According to PBEsol, CsScSe2 (space group P-3m1) has a stiffness matrix element C13 of 22.20 GPa, a stiffness matrix element C33 of 99.95 GPa, a stiffness matrix element C44 of 22.33 GPa, a polycrystalline Poisson's ratio ν (Hill average) of 0.258, a polycrystalline longitudinal elastic wave velocity vl of 3.872 km s⁻¹ and a polycrystalline transverse sound velocity of 2.211 km s⁻¹. According to r2SCAN, ordered Ca2Zn0.5Cd0.5As2 (space group Cm, #8) has an E_f of -1.14 eV atom⁻¹. At the HSE06 level, Li2KP (space group R3m, #160) shows a computed band gap of 1.04 eV. At the r2SCAN level, AlCuY2 (space group Fm-3m, #225) shows a mean atomic volume of 22.6 Å³ per atom. At the LDA level, CsNaOsO4 (space group I-4) (remark: doubtful) shows a mean electronic dielectric constant ε∞ of 2.685 and a static refractive index n(0) averaged over directions of 1.639. According to HISS, MgGe2I6 (space group C2/m, #12) has a computed band gap of 3.19 eV. According to r2SCAN, ZnCu2GeTe4 (space group I-4, #82) (under biaxial strain of -0.5% in the (001) plane) (remark: without LO-TO splitting) has a highest phonon wavenumber at q = 0 (without LO–TO splitting) of 216 cm^-1. At the PBEsol+SOC level, Fr2MoOCl5 (space group I4mm) shows a computed band gap of 0.70 eV.